Sr4Pd2Ag5 (space group P2/m)
functional: DFT-r2SCAN
bulk modulus: 44 GPa

Cr3Mn3O16W2 (space group P1, #1)
functional: r2SCAN+U
net moment: 0.79 μB per atom